When Sb3Se2 (#166) is calculated with RPA@r²SCAN, the heat of formation is -0.1 eV per atom.

When NbZr2YO8 (#82) is calculated with mBEEF (remark: doubtful: it includes the strain energy of another functional's geometry), the heat of formation is -3.6 eV per atom.

We ran r2SCAN on TiCo3Zn2 (P4/mmm) and found that its heat of formation is -0.1 eV per atom.

When Sn3GeSe4 (Pm) is calculated with SOGGA (remark: doubtful: it includes the strain energy of another functional's geometry), the heat of formation is -0.4 eV per atom.

We ran PET-MAD-S 1.6 (machine-learned potential) on SnGe3S8 (P1) and found that its heat of formation is -0.3 eV per atom.

We ran PBEsol on Li3RbCsBr5 (#8) and found that its heat of formation is -1.8 eV per atom.

We ran PBEsol on PtNiCo2Ca4N4 (#69) and found that its heat of formation is -0.7 eV per atom.

When GaB3As3Sb (P3m1) is calculated with PBEsol, the heat of formation is 0.2 eV per atom.